Simulation summary

## Mg2O3Zn in P-3m1, No. 164
r²SCAN results
εs: 13.5

## LaO4Y in P1, No. 1
r²SCAN results
εs: 14.4

## scheelite yttrium niobate, under biaxial strain of +1.6% in the (001) plane
r²SCAN-L results
total energy per atom referenced to zero strain: 5.718 meV/atom
mean biaxial stress (tension positive): 4.946 GPa

## Ni2SbZn in Fm-3m, No. 225
OFR2 results
volume per atom: 13.5 A^3/atom

## MgO8S2Sr in R-3, No. 148
PBEsol+D3(BJ) results
volume per atom: 11.3 A^3/atom

## Cd2MgTe3 in Pm, No. 6
r²SCAN+rVV10 results
remark: doubtful: it includes the strain energy of another functional's geometry
formation energy from the elements: -0.68 eV atom⁻¹

## LiZn2AlSe4 in I-42m
HISS results
electron effective mass m*: 0.19 m0

## HgPb3Se4 in P-43m, No. 215
r²SCAN results
formation energy from the elements: -0.36 eV atom⁻¹

## CsF4O2OsRb in Cm, No. 8, under biaxial strain of +3% in the (001) plane
GGA-PBEsol results
remark: doubtful
one-third of the trace of the high-frequency dielectric tensor: 2.646
long-wavelength refractive index n∞ averaged over polarisation directions: 1.627

## Al5NP3Sb in Cm
SevenNet-l3i5 (machine-learned potential) results
compression modulus: 78 GPa

## AsB3PSb in Imm2, No. 44
rSCAN results
remark: doubtful: it includes the strain energy of another functional's geometry
formation energy from the elements: 0.02 eV atom⁻¹

## GeSi3 in Cc, +1.5% uniaxial strain along [100]
PET-OMat-S (machine-learned potential) results
total energy per atom referenced to zero strain: 1.847 meV/atom
longitudinal stress in uniaxial tension (+) or compression (−): 1.952 GPa

## InScSe2 in R-3m, No. 166
PET-OMAD-S (machine-learned potential) results
Voigt–Reuss–Hill shear modulus: 25.12 GPa
Young's modulus E in the Hill approximation: 63.41 GPa
C11: 76.34 GPa
C12: 22.29 GPa
C13: 30.57 GPa
C33: 82.14 GPa

## Ge2O5Zn3 in Cm, No. 8
HSE results
formation energy from the elements: -1.24 eV atom⁻¹

## Cs2Ga2BrCl5 in P1, +2% biaxial strain in the (001) plane, other dimensions held
HSE12s results
computed direct band gap: 4.845 eV

## MoO4Sn in P213, No. 198, under biaxial strain of +1.5% in the (001) plane
r²SCAN+SOC results
total energy per atom referenced to zero strain: 0.967 meV/atom
mean biaxial stress (tension positive): 0.584 GPa

## Ba2Nb2O7 in C2/m, No. 12
GGA-PBEsol results
remark: doubtful
electron effective mass m*: 0.58 m0

## BaI6K2Sr in C2/m, No. 12
PET-OMat-S (machine-learned potential) results
volume per atom: 48.2 A^3/atom

## Cu2W in P6/mmm, No. 191, same cell size and shape as TiCu2
HSE results
remark: without LO-TO splitting
highest Γ-point phonon frequency: 237 cm-1

## β-As2Te3 in R-3m, -0.8% biaxial strain in the (0001) plane
DFT-LDA results
minimum optical phonon frequency ω_min at the Γ point (imaginary modes negative): 60.26 cm-1

## Mn2RhB2 in Cmmm, +4.5% shear strain between [010] and [001]
r²SCAN results
avg. NN distance rNN: 2.044 Å
shortest Rh nearest-neighbour distance: 2.254 Å
maximum distance from Rh to its first-shell neighbors: 2.254 Å

## CaSc2ZrO6 in R3, at 5 GPa
r²SCAN results
ΔV/V0: -2.929 %

## Mg2PtPd in Cmmm
r²SCAN results
volume per atom: 15.5 A^3/atom

## BaFPSr in P4/nmm, No. 129
EV93 results
one-third of the trace of the high-frequency dielectric tensor: 5.668
long-wavelength refractive index n∞ averaged over polarisation directions: 2.381